According to DFT-PBE, Cs$_3$KPt$_2$C$_4$ (P3m1, No. 156) (remark: doubtful) has an average high-frequency dielectric constant of 6.616.

At the DFT-PBEsol level, TiSi$_2$O$_6$ (C222, No. 21) shows an average high-frequency dielectric constant of 2.766 and a long-wavelength refractive index n$_∞$ averaged over polarisation directions of 1.663.

According to r2SCAN+D3(BJ)-ATM, Li2ClF (P4/mmm) has an average high-frequency dielectric constant of 2.455, a long-wavelength refractive index n$_∞$ averaged over polarisation directions of 1.567 and an extraordinary minus ordinary refractive index of -0.036.

At the DFT-PBEsol level, YSc$_2$InN$_4$ (I4/mmm, No. 139) (remark: doubtful) shows an average high-frequency dielectric constant of 10.41 and a long-wavelength refractive index n$_∞$ averaged over polarisation directions of 3.227.

According to DFT-PBE, InGaAlP3 (P3m1) (remark: doubtful) has an average high-frequency dielectric constant of 10.02.

At the DFT-r2SCAN level, Zn$_4$SiGe$_3$N$_8$ (P1, No. 1) shows an average high-frequency dielectric constant of 5.142 and a long-wavelength refractive index n$_∞$ averaged over polarisation directions of 2.268.

When Ba0.5Sr0.5TiO3 (alloy, Pm-3m) is measured, the electronic permittivity is 5.43 (298 K, square of refractive index, film deposited at 25% OMR, refractive index squared). When Ba0.5Sr0.5TiO3 (alloy, perovskite, Pm-3m) is measured, the refractive index is 2.19 (film, at 850 nm, average over 800-900 nm, Swanepoel envelope). According to DFT-PBEsol, BST50 (BaSrTi$_2$O$_6$) (Fm-3m, No. 225) has an average high-frequency dielectric constant of 6.580, a long-wavelength refractive index n$_∞$ averaged over polarisation directions of 2.565 and an extraordinary minus ordinary refractive index of 0.000.

At the PBEsol+U level, Cu$_4$IBr$_3$ (P-43m, No. 215) shows an average high-frequency dielectric constant of 5.143, a long-wavelength refractive index n$_∞$ averaged over polarisation directions of 2.268 and an extraordinary minus ordinary refractive index of 0.000.